formula, symmetry, method, N(EF) [per eV per atom]
hexagonal potassium niobium oxide K3Nb8O21, P6_3/mcm, DFT-r2SCAN, 0.18